DFT results

When neutral V_As (site 1 of 3) in Ba2Ag6As5 (barium silver arsenide) [I4/mmm] (26-atom simulation cell) is calculated with r²SCAN+SOC, the N(E) within ~0.4 eV of EF is 0.264 states/eV per atom.

We ran r²SCAN+SOC on S_P (site 1 of 3) in ordered InP0.375Sb0.625 [P4mm] (substitution level 1/6) and found that its N(E) within ~0.4 eV of EF is 0.362 states/eV per atom.

We ran hybrid DFT (HSE06) on neutral V_Ba in Ba2Au3InGa4 intermetallic [P-4m2] (30-atom simulation cell) and found that its N(E) within ~0.4 eV of EF is 0.432 states/eV per atom.

When Au_Ag in HfZrAg intermetallic [P4/nmm] (substitution level 1/8) is calculated with BEEF-vdW, the N(E) within ~0.4 eV of EF is 0.952 states/eV per atom.

When Cu_Ni in TiNiSb (titanium nickel antimonide) [F-43m] (substitution level 1/8) is calculated with DFT (r2SCAN), the N(E) within ~0.4 eV of EF is 1.135 states/eV per atom.

We ran DFT (PBEsol) on N_O in Ba2TiMoO6 (barium titanium molybdenum oxide) [I4/mmm] (substitution level 1/18) and found that its N(E) within ~0.4 eV of EF is 0.300 states/eV per atom.

We ran DFT (PBEsol) on neutral V_F (next to 1 Al and 1 Co) in CoAl2F9 (cobalt aluminum fluoride) [P-3m1] (36-atom simulation cell) and found that its N(E) within ~0.4 eV of EF is 0.316 states/eV per atom, its spin polarization around the Fermi energy is -99.98 %, its net spin magnetization integrated over the cell is 11 μ_B and its maximum site-projected spin moment is 3.008 μ_B.

When neutral Zr_Ca in CaY2ZrP4 (calcium yttrium zirconium phosphide) [P2/m] (32-atom simulation cell) is calculated with r²SCAN+D3(BJ), the N(E) within ~0.4 eV of EF is 0.168 states/eV per atom.